{"formula": "gas-phase reaction Nb(NtBu)I3 → Nb(NtBu)I2 + I", "xc": "PBE0-D3(BJ)", "Nb-I distance to the leaving ligand in the reactant [Å]": 2.650, "total Wiberg-Mayer bond order to the leaving ligand": 1.00, "relaxed force constant of the bond that breaks [N/m]": 171, "Bader charge on the leaving ligand in the reactant [e]": -0.47, "electronic dissociation energy to unrelaxed fragments [kJ/mol]": 354}